clean Ge(001)-2×1, neutral Te atom on Ge's site, 1.28 nm² cell; rev-vdW-DF2//r2SCAN+rVV10 (remark: r2SCAN+rVV10 missed its lab check; its electronic state is in doubt; may include the trapping of the dopant's carrier); segregation energy from the ninth to the third atomic layer (between the dimer rows), negative if favourable -0.55 eV
ruthenium monosilicide (RuSi) (Pm$\bar{3}$m), Cd diffusing by the vacancy mechanism, substituting for Si, as a complex with a vacant Si site; r2SCAN meta-GGA; net atomic charge of Cd from Bader analysis, lowest-energy state 0.36 e; local magnetic moment on Cd in the most stable configuration 0 Bohr magnetons; ground-state relaxation volume 1.5 Å3; shortest Cd-Ru distance in the lowest-energy state 2.61 angstrom; shortest Cd-Si distance in the lowest-energy state 2.91 angstrom